Computed values

| Compound | System | Method | Remark | Average polar displacement of Mg along a [Å] | Mean polar displacement Δ_Mg along b [Å] | Mean Mg polar displacement ⟨uc⟩ [Å] | Ionic dipole moment per unit volume from formal charges [μC cm⁻²] |
|---|---|---|---|---|---|---|---|
| Be-alloyed rock-salt MgO containing 2 Be in place of Mg per 16 formula units | one quasirandom supercell, relaxed to zero stress, Cm, pseudocubic axes chosen so that a ≤ b ≤ c | r2SCAN+rVV10 | not checked against measurements; includes local shifts around the defects | 0.026 | 0.026 | 0.011 | 19.7 |